DFT results

With DFT (r2SCAN), we obtain for a Zn atom (bonded to 5 O; to 4 O without the defect; 3.02 Å from the defect) at an O vacancy holding two H (charge +2; as one H on metal and a hydroxyl; the missing O was bonded to 3 In and 1 Zn; nearest metals In at 2.1 Å, In at 2.3 Å, Zn at 2.3 Å, In at 2.6 Å and Ga at 3.3 Å) in amorphous In-Ga-Zn-O (In:Ga:Zn = 4:1:1) (remark: not checked against measurements; a learned potential made the glass; without the cell's charged background, about 0.2 eV higher per unit of positive charge; with the core hole its sign may differ) an initial-state Zn 1s core-level shift (CLS) from the mean Zn binding energy in the defect-free film of 0.36 eV and a Zn 1s BE shift (initial state only, same atom, defective minus pristine) of 0.07 eV.
With hybrid DFT (HSE06), we obtain for Cl on O's site next to Cl on O's site in Cu2O (Pn-3m) (in its lowest form at each charge) (remark: not checked against measurements) a lowest eigenvalue of the elastic dipole tensor in charge state 0 (positive for lattice expansion) of -5.6 eV, a P2 (q = 0), elastic dipole tensor eigenvalue with P1 ≤ P2 ≤ P3 (positive for expansion) of -1.2 eV and a maximum eigenvalue of the elastic dipole tensor Pij for q = 0 (positive = expansive) of 2.2 eV.